Simulation summary

Within PET-OMat-S (machine-learned potential), Sn3SiC4 (P-43m) is found to have an isotropic Poisson ratio (VRH) of 0.214, a Vickers hardness predicted by an empirical model of 15.15 GPa, a vL (polycrystal) of 6.729 km s⁻¹, a polycrystalline transverse sound velocity of 4.056 km s⁻¹ and a θD from the mean sound velocity of 545.0 K. Within PET-OMAD-S (machine-learned potential), a (100) slab of orthorhombic WNbO4 (Cmmm, orthorhombic) (10.6 Å thick film) is found to have a surface energy of 1.7 J/m².